Computed values

With r2SCAN+D3(BJ), we obtain for Mg$_{2}$SiGePSb$_{3}$ (P1) a hole conductivity effective mass (directional harmonic mean) of 0.221 m_0, a maximum phonon frequency at Γ (simulation cell) of 435.1 1/cm and an excess enthalpy over a mechanical mixture of C2 Mg$_{2}$Si$_{2}$PSb$_{3}$ and C2 Mg$_{2}$Ge$_{2}$PSb$_{3}$ of -0.727 meV per atom. With r2SCAN+D3(BJ), we obtain for Al5P3Sb2 (R3m) a hole conductivity effective mass (directional harmonic mean) of 0.301 m_0. Calculations on BiSeO (I4/mmm) with DFT (r2SCAN) (remark: doubtful) yield a hole conductivity effective mass (directional harmonic mean) of 0.627 m_0. Calculations on Al6GaInN8 (#156) with DFT (r2SCAN) yield a hole conductivity effective mass (directional harmonic mean) of 0.818 m_0. With optB86b-vdW, we obtain for Na2LiN9 (C2/m) a hole conductivity effective mass (directional harmonic mean) of 2.198 m_0 and an excess enthalpy over a mechanical mixture of R$\bar{3}$m NaN$_{3}$ and R$\bar{3}$m LiN$_{3}$ of 8.112 meV per atom. Calculations on LaTaN$_{2}$O (Pmc2$_{1}$) with vdW-DF3-opt2 yield a hole conductivity effective mass (directional harmonic mean) of 1.399 m_0. With DFT (r2SCAN), we obtain for Rb$_{2}$GeCl$_{5}$Br (I4mm) (remark: doubtful) a hole conductivity effective mass (directional harmonic mean) of 1.337 m_0. With DFT-PBEsol, we obtain for MgPb$_{3}$Se$_{3}$Te (R3m) a hole conductivity effective mass (directional harmonic mean) of 0.428 m_0, a Voigt–Reuss–Hill shear modulus of 10.71 GPa, an E$_{VRH}$ of 28.45 GPa, a single-crystal elastic constant C11 of 64.11 GPa and a single-crystal elastic constant C12 of 45.03 GPa. With DFT (r2SCAN), we obtain for Cs$_{3}$Ag$_{2}$Cl (P4/mmm) a hole conductivity effective mass (directional harmonic mean) of 0.209 m_0. Calculations on Mg$_{3}$ZnSTe$_{3}$ (Pmm2) with DFT (r2SCAN) yield a hole conductivity effective mass (directional harmonic mean) of 0.507 m_0, a maximum phonon frequency at Γ (simulation cell) of 325.4 1/cm and an excess enthalpy over a mechanical mixture of Pmm2 Mg$_{4}$STe$_{3}$ and Pmm2 Zn$_{4}$STe$_{3}$ of -14.00 meV per atom. Calculations on CaYAuTe$_{3}$ (Cmcm) with BEEF-vdW yield a hole conductivity effective mass (directional harmonic mean) of 0.302 m_0. With DFT-PBEsol, we obtain for ScLiSe$_{2}$ (R3m) a hole conductivity effective mass (directional harmonic mean) of 0.360 m_0, a single-crystal elastic constant C11 of 90.95 GPa, a single-crystal elastic constant C12 of 28.48 GPa, a single-crystal elastic constant C13 of 19.49 GPa and a single-crystal elastic constant C33 of 95.14 GPa. Calculations on MgPb$_{2}$S$_{2}$Se (I4/mmm) with DFT-PBEsol yield a hole conductivity effective mass (directional harmonic mean) of 0.358 m_0, a Voigt–Reuss–Hill shear modulus of 21.34 GPa, an E$_{VRH}$ of 56.83 GPa, a single-crystal elastic constant C11 of 97.71 GPa and a single-crystal elastic constant C12 of 51.91 GPa. Calculations on SrSiTeO$_{6}$ (P$\bar{6}$c2) with DFT (LDA) yield a hole conductivity effective mass (directional harmonic mean) of 2.388 m_0. With vdW-DF3-opt2, we obtain for NaLiZnPbSe4 (Pc) a hole conductivity effective mass (directional harmonic mean) of 0.405 m_0. With mBEEF, we obtain for CaSiTeO$_{6}$ (P$\bar{6}$c2) a hole conductivity effective mass (directional harmonic mean) of 3.106 m_0.